First-principles data

optB86b-vdW predicts that a 180°-twisted heterobilayer of PtS₂ atop HfS₂ with the stacking sequence AbC AcB (atomic planes listed from the bottom, A/B/C for anions, layers strained to share one in-plane unit cell) (remark: not checked against measurements) has an electrostatic potential jump from the vacuum below to the vacuum above of -51.1 mV, an interlayer shear phonon frequency with the layers treated as rigid of 16.1 cm-1 and a LB mode frequency (rigid-layer approximation) of 31.6 cm-1. PBE0-D3(BJ)//ωB97X-D3(BJ) gives gas-phase GaCl₃(OH₂) fragmentation yielding GaCl₃ and H₂O (remark: not checked against measurements) a bond dissociation energy (BDE) at 0 K of 0.77 eV. harmonic transition-state theory on rev-vdW-DF2 predicts that the reaction Mo(N(CH3)2)3N* → Mo(N(CH3)2)3* + N* on Mo/N-terminated β-Mo2N(001) (remark: this method missed its lab check on barriers; no saddle, as the path falls straight to the products) has a log₁₀ of the forward rate constant kf (s⁻¹) at 200 °C of 3.8, a log₁₀ of the forward rate constant kf (s⁻¹) at 300 °C of 5.3, a log₁₀ of the forward rate constant kf (s⁻¹) at 400 °C of 6.4 and a log10 of the site-normalized backward rate constant in s⁻¹ at unit coverages, 300 °C of 4.4. r2SCAN+rVV10 gives a single Bi adatom on freestanding graphene with a four-atom hole (one C and its three neighbours) passivated by one H per rim atom (6 rim atoms) (adsorption site, 74-atom periodic sheet) a work function Φ from the vacuum level on the atom's side of 4.04 eV. r²SCAN gives cubic Si (space group Fd3̄m) (pure shear stress on the (111) plane in the [1̄1̄2] direction) a change in volume when sheared to 21% strain of -1.0 %. r2SCAN-D4//ωB97X-D3(BJ) gives gas-phase LaCl₂(SH) fragmentation yielding LaCl₂ and SH (remark: not checked against measurements) a bond dissociation energy (BDE) at 0 K of 3.89 eV. PBEsol ΔSCF on r2SCAN+rVV10 geometries predicts that a surface Zr atom (bonded to 5 O; 0.9 Å below the surface's top heavy atom; one of 4 alike) of clean (001) face of ZrO₂ in the monoclinic phase (remark: its lab check passed, but had no case like this; the surface is metastable, as it has a lower form; less sure for a transition metal in a compound) has a Zr 3d5/2 core-level shift with respect to the substrate line of -0.01 eV. ωB97X-D3(BJ) gives gaseous Sb(OH)⁺ (doublet, cation of: hydroxoantimony) a Hirshfeld charge on Sb of 1.00 e, a Hirshfeld (stockholder) charge of coordinated OH of 0.00 e, a net Hirshfeld spin population at the Sb site of 0.93 and a Hirshfeld Nα − Nβ for the hydroxo ligand of 0.07. LAK on r2SCAN geometries gives an O vacancy (charge +1; the missing O was bonded to 1 Ga and 3 Zn; nearest metals Ga at 2.0 Å, Zn at 2.2 Å, Zn at 2.3 Å, Zn at 2.7 Å and Zn at 3.3 Å) in amorphous Ga-Zn oxide (Ga:Zn = 1:2) (remark: not checked against measurements; a learned potential made the glass; this form is never the stable one in HSE06) a standard deviation of the complete electron paramagnetic resonance line shape from hyperfine coupling to indium, gallium and hydrogen nuclei of 94.4 mT, a root-mean-square width of the entire electron spin resonance spectrum arising from indium, gallium and hydrogen hyperfine interactions (neglecting the nucleus that broadens it most) of 2.0 mT and a normalized participation ratio of the spin density (~160-atom cell) of 0.038. transition-state theory on ωB97M(2)//PBE0-D3(BJ) gives the gas-phase reaction AlMe2Cl + HF → AlMe2F + HCl (remark: not checked against measurements; the saddle lies below the separated products; the reactants first form a complex; the barrier from the reactants' complex may be much higher) a log10 of the pseudo-first-order rate constant in s⁻¹ at 100 Pa of co-reactant and 200 °C of 6.0, a log10 of the pseudo-first-order rate constant in s⁻¹ at 100 Pa of co-reactant and 300 °C of 5.4 and a log10 of the pseudo-first-order rate constant in s⁻¹ at 100 Pa of co-reactant and 400 °C of 5.0. r²SCAN gives K_i in a-SiOCN:H (11% H) (defect charge +1, EF at mid-gap, mean over cells (lowest-energy site in each)) (remark: not checked against measurements; the glass is a bond-switching model) a solution energy referenced to bulk K of -1.74 eV and an E_sol (ref. free K atom) of -2.58 eV. scalar-relativistic LDA gives the Kr + I system (two neutral atoms in free space) (lowest electronic state found, relative to the separated-atom limit) (remark: not checked against measurements) an interaction potential at an internuclear distance of 0.7 Å of 957.2 eV, an interaction potential at an internuclear distance of 0.8 Å of 583.0 eV, an interaction potential at an internuclear distance of 0.9 Å of 367.6 eV, an interaction potential at an internuclear distance of 1 Å of 242.1 eV, an interaction potential at an internuclear distance of 1.1 Å of 164.8 eV and an interaction potential at an internuclear distance of 1.2 Å of 114.1 eV. PBEsol gives Zn/Ti co-substituted wurtzite GaN with cation-site fractions of 16.7% Zn and 16.7% Ti ((0001) film, +2% biaxial strain, one Ga₃₂Zn₈Ti₈N₄₈ SQS) (remark: not checked against measurements) an a-axis lattice parameter of 3.275 Å and a lattice parameter c of 5.111 Å. CCSD(T)//ωB97X-D3(BJ) gives the gas-phase dissociative ionization e⁻ + HfCpF2 → HfCpF + F⁺ + 2 e⁻ (remark: not checked against measurements) a minimum energy thermochemically required for the reaction at 0 K of 24.10 eV. PBE0-D3(BJ) on r2SCAN+rVV10 geometries predicts that one N2 molecule in fluorinated silicate glass (SiOF) containing 7 at.% F (Si₃₆F₈O₆₈ cell) (bottleneck of one cell, d(center–nearest atom) = 2.49 Å in the unperturbed host, guest–host d_min = 2.69 Å for N···F) (remark: not checked against measurements; the glass is a bond-switching model) has a permeation energy barrier ΔE_perm (top of the easiest pathway through the glass, with the free gas as zero) of 0.19 eV and a migration barrier from the lowest-energy site to the highest saddle point on the most favorable path through the glass of 0.43 eV. HSE06 ΔSCF on r2SCAN geometries predicts that a Ge substitutional on Al neighboring a H interstitial in alpha-Al₂O₃ (space group R3̄c) (charge -2, atom: Ge with 1 H at 1.54 Å and 6 O at 2.04 to 2.56 Å, part of the defect) (remark: such values missed their lab check) has a Ge 2p core-level binding energy shift relative to substitutional Ge on the Al site in charge state +1 of -4.75 eV.